DFT results

According to r2SCAN, Rh$_{3}$CrSe$_{4}$ (P$\bar{4}$3m) has a largest sphere-integrated spin magnetic moment of 1.72 μB.

According to r2SCAN, LaPdGa3Ge (I4mm) has an ω$_{p}$ of 4.02 eV, a r.m.s. Fermi speed of 5.85 ×10⁵ m/s, a resistivity–mean free path product (ρλ) of 19.1 ×10⁻¹⁶ Ω m², a minimum plasma energy ħω_p of 2.55 eV, a largest intraband plasma frequency of 4.58 eV and a ρλ along the most favorable axis of 14.9 ×10⁻¹⁶ Ω m².

According to HSE06, RhSc$_{6}$O$_{12}$ (R$\bar{3}$) has a calculated bandgap of 1.42 eV.

At the r2SCAN level, LuLiSe$_{2}$ (R$\bar{3}$m) shows an ab-plane hole mass of 1.2 m_e and an effective mass of holes in the c direction of 0.46 m_e.